Crystal & System & Functional & Remark & Electron affinity χ [eV] \\
\hline
ordered W$_{0.25}$Mo$_{0.75}$O$_3$ & two-dimensional crystal & PBEsol & doubtful & 8.02 \\
ordered CdS$_{0.5}$Se$_{0.5}$ & two-dimensional crystal & PBEsol & doubtful & 4.58 \\
TiSn$_2$S$_6$ (titanium tin sulfide) & two-dimensional crystal & LAK & - & 5.79 \\
copper(II) chloride & two-dimensional crystal, +3% in-plane uniaxial strain perpendicular to the shortest lattice vector, other dimensions fixed & PBE & doubtful & 6.36 \\
ZrSSe & two-dimensional crystal & HSEsol & - & 5.07 \\
GeSb$_2$Se$_2$Te$_2$ & two-dimensional crystal & PBEsol & doubtful & 5.02 \\
ordered InSe$_{0.5}$S$_{0.5}$ & two-dimensional crystal & LDA & doubtful & 4.67 \\
In$_2$GaAlSe$_6$ (indium gallium aluminum selenide) & two-dimensional crystal, biaxially strained in plane by +6% & PBEsol & - & 4.74 \\
HfSn2S5Se & sheet, -0.75% biaxial strain in its plane & r2SCAN & doubtful & 5.53 \\
MnBi2Se2Te2 & sheet & WC & - & 4.61 \\
HfZrSnSe6 & sheet & LDA & - & 6.00 \\
Hf2TiSnS8 & sheet & PBEsol & - & 5.71 \\
antimony oxysulfide & two-dimensional crystal, +4.8% in-plane uniaxial strain perpendicular to the shortest lattice vector, other dimensions fixed & LDA & - & 3.72 \\
WS2 & sheet & LDA & - & 3.95 \\
ordered GaSe$_{0.25}$S$_{0.75}$ & two-dimensional crystal & LDA & doubtful & 4.02 \\
Ge2NBr & sheet & HSE06@PBE & - & 3.92 \\